* gas-phase ligand exchange between SiF₄ and GeH₄ to form SiHF₃ and GeH₃F: transition-state theory with Eckart tunneling on PBE0-D3(BJ)//ωB97X-D3(BJ) (remark: not checked against measurements) base-10 logarithm of the limiting high-pressure rate constant k_∞ in cm³ molecule⁻¹ s⁻¹ at 100 °C -38.6, base-10 logarithm of the limiting high-pressure rate constant k_∞ in cm³ molecule⁻¹ s⁻¹ at 200 °C -33.0, base-10 logarithm of the limiting high-pressure rate constant k_∞ in cm³ molecule⁻¹ s⁻¹ at 300 °C -29.3, base-10 logarithm of the limiting high-pressure rate constant k_∞ in cm³ molecule⁻¹ s⁻¹ at 400 °C -26.7
* the gas-phase abstraction Ti(CH3)Cl3 + SiCl3 → Ti(CH3)Cl2 + SiCl4: transition-state theory with Eckart tunneling on PBE0-D3(BJ)//ωB97X-D3(BJ) (remark: not checked against measurements) base-10 logarithm of the limiting high-pressure rate constant k_∞ in cm³ molecule⁻¹ s⁻¹ at 100 °C -15.6, base-10 logarithm of the limiting high-pressure rate constant k_∞ in cm³ molecule⁻¹ s⁻¹ at 200 °C -15.6, base-10 logarithm of the limiting high-pressure rate constant k_∞ in cm³ molecule⁻¹ s⁻¹ at 300 °C -15.6, base-10 logarithm of the limiting high-pressure rate constant k_∞ in cm³ molecule⁻¹ s⁻¹ at 400 °C -15.6
* Ta(CH₃)₃Cl₂ + N₂H₄ → Ta(NH₂NH)(CH₃)₂Cl₂ + CH₄ (gas-phase protonolysis): transition-state theory with Eckart tunneling on CCSD(T)//ωB97X-D3(BJ) (remark: the same calculation in ωB97M-V missed its lab check on rates; its basis overbinds saddles with such heavy atoms, so the barrier is probably too low) base-10 logarithm of the limiting high-pressure rate constant k_∞ in cm³ molecule⁻¹ s⁻¹ at 100 °C -17.6, base-10 logarithm of the limiting high-pressure rate constant k_∞ in cm³ molecule⁻¹ s⁻¹ at 200 °C -17.3, base-10 logarithm of the limiting high-pressure rate constant k_∞ in cm³ molecule⁻¹ s⁻¹ at 300 °C -16.9, base-10 logarithm of the limiting high-pressure rate constant k_∞ in cm³ molecule⁻¹ s⁻¹ at 400 °C -16.7
* gas-phase ligand exchange between AlH(CH₃)Cl and SiH₄ to form AlH₂Cl and SiH₃CH₃: transition-state theory with Eckart tunneling on r2SCAN-D4//ωB97X-D3(BJ) (remark: not checked against measurements) base-10 logarithm of the limiting high-pressure rate constant k_∞ in cm³ molecule⁻¹ s⁻¹ at 100 °C -26.7, base-10 logarithm of the limiting high-pressure rate constant k_∞ in cm³ molecule⁻¹ s⁻¹ at 200 °C -24.0, base-10 logarithm of the limiting high-pressure rate constant k_∞ in cm³ molecule⁻¹ s⁻¹ at 300 °C -22.2, base-10 logarithm of the limiting high-pressure rate constant k_∞ in cm³ molecule⁻¹ s⁻¹ at 400 °C -20.9
* the gas-phase silylation ZnCl2 + Si2Cl6 → Zn(SiCl3)Cl + SiCl4: transition-state theory with Eckart tunneling on r2SCAN-D4//ωB97X-D3(BJ) (remark: not checked against measurements) base-10 logarithm of the limiting high-pressure rate constant k_∞ in cm³ molecule⁻¹ s⁻¹ at 100 °C -34.2, base-10 logarithm of the limiting high-pressure rate constant k_∞ in cm³ molecule⁻¹ s⁻¹ at 200 °C -30.0, base-10 logarithm of the limiting high-pressure rate constant k_∞ in cm³ molecule⁻¹ s⁻¹ at 300 °C -27.1, base-10 logarithm of the limiting high-pressure rate constant k_∞ in cm³ molecule⁻¹ s⁻¹ at 400 °C -25.2
* WCl₆ + HBr → WBrCl₅ + HCl (gas-phase protonolysis): transition-state theory with Eckart tunneling on PW6B95-D3(BJ)//ωB97X-D3(BJ) (remark: the same calculation in ωB97M-V missed its lab check on rates) base-10 logarithm of the limiting high-pressure rate constant k_∞ in cm³ molecule⁻¹ s⁻¹ at 100 °C -28.4, base-10 logarithm of the limiting high-pressure rate constant k_∞ in cm³ molecule⁻¹ s⁻¹ at 200 °C -25.0, base-10 logarithm of the limiting high-pressure rate constant k_∞ in cm³ molecule⁻¹ s⁻¹ at 300 °C -22.7, base-10 logarithm of the limiting high-pressure rate constant k_∞ in cm³ molecule⁻¹ s⁻¹ at 400 °C -21.1
* gas-phase ligand exchange Ta((CH3)3CN)(N(CH3)2)3 + SiH2I2 → Ta((CH3)3CN)(N(CH3)2)2I + SiH2IN(CH3)2: transition-state theory with Eckart tunneling on PBE0-D3(BJ)//ωB97X-D3(BJ) (remark: not checked against measurements; a far lower saddle may exist; overstated, as the saddle lies below the reactants) base-10 logarithm of the limiting high-pressure rate constant k_∞ in cm³ molecule⁻¹ s⁻¹ at 100 °C -14.4, base-10 logarithm of the limiting high-pressure rate constant k_∞ in cm³ molecule⁻¹ s⁻¹ at 200 °C -15.0, base-10 logarithm of the limiting high-pressure rate constant k_∞ in cm³ molecule⁻¹ s⁻¹ at 300 °C -15.4, base-10 logarithm of the limiting high-pressure rate constant k_∞ in cm³ molecule⁻¹ s⁻¹ at 400 °C -15.6
* SiH₂ClN(CH₃)₂ + HCl → SiHCl₂N(CH₃)₂ + H₂ (gas-phase protonolysis): transition-state theory with Eckart tunneling on ωB97M-V//ωB97X-D3(BJ) (remark: this method missed its lab check on rates) base-10 logarithm of the limiting high-pressure rate constant k_∞ in cm³ molecule⁻¹ s⁻¹ at 100 °C -31.5, base-10 logarithm of the limiting high-pressure rate constant k_∞ in cm³ molecule⁻¹ s⁻¹ at 200 °C -27.6, base-10 logarithm of the limiting high-pressure rate constant k_∞ in cm³ molecule⁻¹ s⁻¹ at 300 °C -25.0, base-10 logarithm of the limiting high-pressure rate constant k_∞ in cm³ molecule⁻¹ s⁻¹ at 400 °C -23.1
* the gas-phase ligand exchange BBr2CH3 + Al(CH3)3 → BBr(CH3)2 + Al(CH3)2Br: transition-state theory with Eckart tunneling on ωB97M-V//ωB97X-D3(BJ) (remark: not checked against measurements; overstated, as the saddle lies below the reactants) base-10 logarithm of the limiting high-pressure rate constant k_∞ in cm³ molecule⁻¹ s⁻¹ at 100 °C -14.8, base-10 logarithm of the limiting high-pressure rate constant k_∞ in cm³ molecule⁻¹ s⁻¹ at 200 °C -14.8, base-10 logarithm of the limiting high-pressure rate constant k_∞ in cm³ molecule⁻¹ s⁻¹ at 300 °C -14.8, base-10 logarithm of the limiting high-pressure rate constant k_∞ in cm³ molecule⁻¹ s⁻¹ at 400 °C -14.8
* SiHClI₂ + HI → SiHI₃ + HCl (gas-phase protonolysis): transition-state theory with Eckart tunneling on PBE0-D3(BJ)//ωB97X-D3(BJ) (remark: the same calculation in ωB97M-V missed its lab check on rates) base-10 logarithm of the limiting high-pressure rate constant k_∞ in cm³ molecule⁻¹ s⁻¹ at 100 °C -34.1, base-10 logarithm of the limiting high-pressure rate constant k_∞ in cm³ molecule⁻¹ s⁻¹ at 200 °C -29.7, base-10 logarithm of the limiting high-pressure rate constant k_∞ in cm³ molecule⁻¹ s⁻¹ at 300 °C -26.8, base-10 logarithm of the limiting high-pressure rate constant k_∞ in cm³ molecule⁻¹ s⁻¹ at 400 °C -24.8
* gas-phase reaction Hf(MeCp)2(CH3)2 + cyclo[OSiH2OSiH2] → Hf(OSiH2OSiH2(cyclo[C(CH3)CHCHCHCH]))(MeCp)(CH3)2, second reactant: a molecular model of a siloxane ring of two Si; surface modeled: silica: transition-state theory with Eckart tunneling on r2SCAN-D4//ωB97X-D3(BJ) (remark: not checked against measurements; part of the path wasn't followed, so the barrier may be higher) base-10 logarithm of the limiting high-pressure rate constant k_∞ in cm³ molecule⁻¹ s⁻¹ at 100 °C -25.9, base-10 logarithm of the limiting high-pressure rate constant k_∞ in cm³ molecule⁻¹ s⁻¹ at 200 °C -23.7, base-10 logarithm of the limiting high-pressure rate constant k_∞ in cm³ molecule⁻¹ s⁻¹ at 300 °C -22.2, base-10 logarithm of the limiting high-pressure rate constant k_∞ in cm³ molecule⁻¹ s⁻¹ at 400 °C -21.1
* the gas-phase protolysis Al(C2H5)3 + CH3C(O)OH → Al(CH3C(O)O)(C2H5)2 + C2H6: transition-state theory with Eckart tunneling on PBE0-D3(BJ)//ωB97X-D3(BJ) (remark: the same calculation in ωB97M-V missed its lab check on rates; in ωB97M-V at 300 °C it's limited by collisions, so only an upper bound; overstated, as the saddle lies below the reactants) base-10 logarithm of the limiting high-pressure rate constant k_∞ in cm³ molecule⁻¹ s⁻¹ at 100 °C -9.5, base-10 logarithm of the limiting high-pressure rate constant k_∞ in cm³ molecule⁻¹ s⁻¹ at 200 °C -9.4, base-10 logarithm of the limiting high-pressure rate constant k_∞ in cm³ molecule⁻¹ s⁻¹ at 300 °C -9.4, base-10 logarithm of the limiting high-pressure rate constant k_∞ in cm³ molecule⁻¹ s⁻¹ at 400 °C -9.4
* the gas-phase silylation MoHCp(CO)3 + SiH4 → MoH(SiH3)(CO)3 + CpH: transition-state theory with Eckart tunneling on PBE0-D3(BJ)//ωB97X-D3(BJ) (remark: not checked against measurements; a lower saddle may exist) base-10 logarithm of the limiting high-pressure rate constant k_∞ in cm³ molecule⁻¹ s⁻¹ at 100 °C -41.4, base-10 logarithm of the limiting high-pressure rate constant k_∞ in cm³ molecule⁻¹ s⁻¹ at 200 °C -35.3, base-10 logarithm of the limiting high-pressure rate constant k_∞ in cm³ molecule⁻¹ s⁻¹ at 300 °C -31.3, base-10 logarithm of the limiting high-pressure rate constant k_∞ in cm³ molecule⁻¹ s⁻¹ at 400 °C -28.5
* TaI₅ + CH₃CH₂OH → Ta(CH₃CH₂O)I₄ + HI (gas-phase protonolysis): transition-state theory with Eckart tunneling on ωB97M-V//ωB97X-D3(BJ) (remark: this method missed its lab check on rates) base-10 logarithm of the limiting high-pressure rate constant k_∞ in cm³ molecule⁻¹ s⁻¹ at 100 °C -13.4, base-10 logarithm of the limiting high-pressure rate constant k_∞ in cm³ molecule⁻¹ s⁻¹ at 200 °C -13.7, base-10 logarithm of the limiting high-pressure rate constant k_∞ in cm³ molecule⁻¹ s⁻¹ at 300 °C -13.9, base-10 logarithm of the limiting high-pressure rate constant k_∞ in cm³ molecule⁻¹ s⁻¹ at 400 °C -14.0
* gas-phase oxidative addition Ru(CH3)Cp(CO) + CH4 → RuH(CH3)2Cp(CO): transition-state theory with Eckart tunneling on ωB97M-V//ωB97X-D3(BJ) (remark: this method missed its lab check on rates; one step's saddle wasn't found in DFT; may be far slower at low pressure) base-10 logarithm of the limiting high-pressure rate constant k_∞ in cm³ molecule⁻¹ s⁻¹ at 100 °C -16.3, base-10 logarithm of the limiting high-pressure rate constant k_∞ in cm³ molecule⁻¹ s⁻¹ at 200 °C -15.8, base-10 logarithm of the limiting high-pressure rate constant k_∞ in cm³ molecule⁻¹ s⁻¹ at 300 °C -15.4, base-10 logarithm of the limiting high-pressure rate constant k_∞ in cm³ molecule⁻¹ s⁻¹ at 400 °C -15.1
* gas-phase protolysis Sc(MeCp)3 + HCOOH → Sc(HCOO)(MeCp)2 + MeCpH, MeCpH: 1-methylcyclopentadiene: transition-state theory with Eckart tunneling on ωB97M-V//ωB97X-D3(BJ) (remark: this method missed its lab check on rates; overstated, as the saddle lies below the reactants) base-10 logarithm of the limiting high-pressure rate constant k_∞ in cm³ molecule⁻¹ s⁻¹ at 100 °C -9.7, base-10 logarithm of the limiting high-pressure rate constant k_∞ in cm³ molecule⁻¹ s⁻¹ at 200 °C -10.6, base-10 logarithm of the limiting high-pressure rate constant k_∞ in cm³ molecule⁻¹ s⁻¹ at 300 °C -11.3, base-10 logarithm of the limiting high-pressure rate constant k_∞ in cm³ molecule⁻¹ s⁻¹ at 400 °C -11.8
* the gas-phase ligand exchange BHBr2 + SiH4 → BH2Br + SiH3Br: transition-state theory with Eckart tunneling on ωB97M-V//ωB97X-D3(BJ) (remark: not checked against measurements) base-10 logarithm of the limiting high-pressure rate constant k_∞ in cm³ molecule⁻¹ s⁻¹ at 100 °C -23.3, base-10 logarithm of the limiting high-pressure rate constant k_∞ in cm³ molecule⁻¹ s⁻¹ at 200 °C -21.1, base-10 logarithm of the limiting high-pressure rate constant k_∞ in cm³ molecule⁻¹ s⁻¹ at 300 °C -19.7, base-10 logarithm of the limiting high-pressure rate constant k_∞ in cm³ molecule⁻¹ s⁻¹ at 400 °C -18.7
* gas-phase abstraction MoH2(EtCp)2 + H → MoH2(cyclo[C(CH2CH2)CHCHCHCH])(EtCp) + H2: transition-state theory with Eckart tunneling on PBE0-D3(BJ)//ωB97X-D3(BJ) (remark: not checked against measurements) base-10 logarithm of the limiting high-pressure rate constant k_∞ in cm³ molecule⁻¹ s⁻¹ at 100 °C -14.3, base-10 logarithm of the limiting high-pressure rate constant k_∞ in cm³ molecule⁻¹ s⁻¹ at 200 °C -13.6, base-10 logarithm of the limiting high-pressure rate constant k_∞ in cm³ molecule⁻¹ s⁻¹ at 300 °C -13.1, base-10 logarithm of the limiting high-pressure rate constant k_∞ in cm³ molecule⁻¹ s⁻¹ at 400 °C -12.7
* gas-phase reaction of IrCl(CO)₃ with CH₄ giving the oxidative-addition product IrH(CH₃)Cl(CO)₃: transition-state theory with Eckart tunneling on PW6B95-D3(BJ)//ωB97X-D3(BJ) (remark: the same calculation in ωB97M-V missed its lab check on rates; may be far slower at low pressure) base-10 logarithm of the limiting high-pressure rate constant k_∞ in cm³ molecule⁻¹ s⁻¹ at 100 °C -34.7, base-10 logarithm of the limiting high-pressure rate constant k_∞ in cm³ molecule⁻¹ s⁻¹ at 200 °C -30.1, base-10 logarithm of the limiting high-pressure rate constant k_∞ in cm³ molecule⁻¹ s⁻¹ at 300 °C -27.0, base-10 logarithm of the limiting high-pressure rate constant k_∞ in cm³ molecule⁻¹ s⁻¹ at 400 °C -24.8
* gas-phase silyl group transfer between InCl₃ and Si₂Cl₆ producing In(SiCl₃)Cl₂ and SiCl₄: transition-state theory with Eckart tunneling on r2SCAN-D4//ωB97X-D3(BJ) (remark: not checked against measurements) base-10 logarithm of the limiting high-pressure rate constant k_∞ in cm³ molecule⁻¹ s⁻¹ at 100 °C -34.5, base-10 logarithm of the limiting high-pressure rate constant k_∞ in cm³ molecule⁻¹ s⁻¹ at 200 °C -30.5, base-10 logarithm of the limiting high-pressure rate constant k_∞ in cm³ molecule⁻¹ s⁻¹ at 300 °C -27.8, base-10 logarithm of the limiting high-pressure rate constant k_∞ in cm³ molecule⁻¹ s⁻¹ at 400 °C -26.0
* gas-phase ligand exchange between HfH(CH₃O)₃ and AlH₃ to form HfH₂(CH₃O)₂ and AlH₂(CH₃O): transition-state theory with Eckart tunneling on r2SCAN-D4//ωB97X-D3(BJ) (remark: not checked against measurements; in ωB97M-V at 300 °C it's limited by the products' separation, so only an upper bound; overstated, as the saddle lies below the reactants; the pair may be trapped as a complex) base-10 logarithm of the limiting high-pressure rate constant k_∞ in cm³ molecule⁻¹ s⁻¹ at 100 °C -14.3, base-10 logarithm of the limiting high-pressure rate constant k_∞ in cm³ molecule⁻¹ s⁻¹ at 200 °C -12.7, base-10 logarithm of the limiting high-pressure rate constant k_∞ in cm³ molecule⁻¹ s⁻¹ at 300 °C -11.7, base-10 logarithm of the limiting high-pressure rate constant k_∞ in cm³ molecule⁻¹ s⁻¹ at 400 °C -10.9
* gas-phase ligand exchange between W(CH₃)₆ and SiH₂Cl₂ to form W(CH₃)₅Cl and SiH₂ClCH₃: transition-state theory with Eckart tunneling on ωB97M-V//ωB97X-D3(BJ) (remark: not checked against measurements) base-10 logarithm of the limiting high-pressure rate constant k_∞ in cm³ molecule⁻¹ s⁻¹ at 100 °C -35.4, base-10 logarithm of the limiting high-pressure rate constant k_∞ in cm³ molecule⁻¹ s⁻¹ at 200 °C -31.4, base-10 logarithm of the limiting high-pressure rate constant k_∞ in cm³ molecule⁻¹ s⁻¹ at 300 °C -28.7, base-10 logarithm of the limiting high-pressure rate constant k_∞ in cm³ molecule⁻¹ s⁻¹ at 400 °C -26.8
* gas-phase protolysis NiCp2 + HBr → NiCpBr + CpH: transition-state theory with Eckart tunneling on PW6B95-D3(BJ)//ωB97X-D3(BJ) (remark: the same calculation in ωB97M-V missed its lab check on rates; part of the path wasn't followed, so the barrier may be higher) base-10 logarithm of the limiting high-pressure rate constant k_∞ in cm³ molecule⁻¹ s⁻¹ at 100 °C -21.7, base-10 logarithm of the limiting high-pressure rate constant k_∞ in cm³ molecule⁻¹ s⁻¹ at 200 °C -19.8, base-10 logarithm of the limiting high-pressure rate constant k_∞ in cm³ molecule⁻¹ s⁻¹ at 300 °C -18.5, base-10 logarithm of the limiting high-pressure rate constant k_∞ in cm³ molecule⁻¹ s⁻¹ at 400 °C -17.6
* gas-phase ligand exchange between SiHCl₃ and Ga(CH₃)₃ to form SiCl₃CH₃ and GaH(CH₃)₂: transition-state theory with Eckart tunneling on PW6B95-D3(BJ)//ωB97X-D3(BJ) (remark: not checked against measurements) base-10 logarithm of the limiting high-pressure rate constant k_∞ in cm³ molecule⁻¹ s⁻¹ at 100 °C -28.1, base-10 logarithm of the limiting high-pressure rate constant k_∞ in cm³ molecule⁻¹ s⁻¹ at 200 °C -25.4, base-10 logarithm of the limiting high-pressure rate constant k_∞ in cm³ molecule⁻¹ s⁻¹ at 300 °C -23.6, base-10 logarithm of the limiting high-pressure rate constant k_∞ in cm³ molecule⁻¹ s⁻¹ at 400 °C -22.3
* gas-phase reaction Hf(CH3O)(MeCp)2(CH3) + B(OH)(OSiH3)2 → Hf(OB(OSiH3)2)(CH3O)(MeCp)2 + CH4, second reactant: a molecular model of boron's hydroxyl; surface modeled: silica: transition-state theory with Eckart tunneling on PW6B95-D3(BJ)//ωB97X-D3(BJ) (remark: not checked against measurements; another of the model's groups binds in the highest saddle, which may lie too low) base-10 logarithm of the limiting high-pressure rate constant k_∞ in cm³ molecule⁻¹ s⁻¹ at 100 °C -20.5, base-10 logarithm of the limiting high-pressure rate constant k_∞ in cm³ molecule⁻¹ s⁻¹ at 200 °C -20.1, base-10 logarithm of the limiting high-pressure rate constant k_∞ in cm³ molecule⁻¹ s⁻¹ at 300 °C -19.8, base-10 logarithm of the limiting high-pressure rate constant k_∞ in cm³ molecule⁻¹ s⁻¹ at 400 °C -19.5
* the gas-phase protolysis Hf(NH2)I3 + NH3 → Hf(NH2)2I2 + HI: transition-state theory with Eckart tunneling on PW6B95-D3(BJ)//ωB97X-D3(BJ) (remark: the same calculation in ωB97M-V missed its lab check on rates) base-10 logarithm of the limiting high-pressure rate constant k_∞ in cm³ molecule⁻¹ s⁻¹ at 100 °C -23.9, base-10 logarithm of the limiting high-pressure rate constant k_∞ in cm³ molecule⁻¹ s⁻¹ at 200 °C -21.8, base-10 logarithm of the limiting high-pressure rate constant k_∞ in cm³ molecule⁻¹ s⁻¹ at 300 °C -20.5, base-10 logarithm of the limiting high-pressure rate constant k_∞ in cm³ molecule⁻¹ s⁻¹ at 400 °C -19.4
* gas-phase ligand exchange between SiH₃N(CH₃)₂ and SiF₄ to form SiH₂FN(CH₃)₂ and SiHF₃: transition-state theory with Eckart tunneling on PW6B95-D3(BJ)//ωB97X-D3(BJ) (remark: not checked against measurements) base-10 logarithm of the limiting high-pressure rate constant k_∞ in cm³ molecule⁻¹ s⁻¹ at 100 °C -31.8, base-10 logarithm of the limiting high-pressure rate constant k_∞ in cm³ molecule⁻¹ s⁻¹ at 200 °C -28.2, base-10 logarithm of the limiting high-pressure rate constant k_∞ in cm³ molecule⁻¹ s⁻¹ at 300 °C -25.8, base-10 logarithm of the limiting high-pressure rate constant k_∞ in cm³ molecule⁻¹ s⁻¹ at 400 °C -24.1
* the gas-phase oxidative addition MoBr4 + H2O → MoH(OH)Br4: transition-state theory with Eckart tunneling on ωB97M-V//ωB97X-D3(BJ) (remark: this method missed its lab check on rates; a lower saddle may exist; needs a change of spin, so may be far slower; another path, which needs no crossing of spins, may set the rate; may be far slower at low pressure) log10 of the HPL rate coefficient (cm³ molecule⁻¹ s⁻¹) on the singlet PES at 100 °C -44.2, log10 of the HPL rate coefficient (cm³ molecule⁻¹ s⁻¹) on the singlet PES at 200 °C -37.7, log10 of the HPL rate coefficient (cm³ molecule⁻¹ s⁻¹) on the singlet PES at 300 °C -33.4, log10 of the HPL rate coefficient (cm³ molecule⁻¹ s⁻¹) on the singlet PES at 400 °C -30.3
* MoCl₅ + HBr → MoBrCl₄ + HCl (gas-phase protonolysis): transition-state theory with Eckart tunneling on PBE0-D3(BJ)//ωB97X-D3(BJ) (remark: the same calculation in ωB97M-V missed its lab check on rates) base-10 logarithm of the limiting high-pressure rate constant k_∞ in cm³ molecule⁻¹ s⁻¹ at 100 °C -15.0, base-10 logarithm of the limiting high-pressure rate constant k_∞ in cm³ molecule⁻¹ s⁻¹ at 200 °C -14.7, base-10 logarithm of the limiting high-pressure rate constant k_∞ in cm³ molecule⁻¹ s⁻¹ at 300 °C -14.5, base-10 logarithm of the limiting high-pressure rate constant k_∞ in cm³ molecule⁻¹ s⁻¹ at 400 °C -14.3